First-principles data

B3LYP-D4/C-PCM with 12 explicit outer waters run on aqueous [MgF(OH)(H2O)4], octahedral, singlet finished: mean distance from magnesium to the coordinated fluorine atoms = 1.991 angstrom, mean Mg–OH bond distance = 2.049 angstrom, mean Mg–O(aqua) distance = 2.126 angstrom, hydrogen-bond number N_HB (donor: solute, acceptor: outer waters) = 8, number of H-bonds accepted by the solute from the outer waters = 5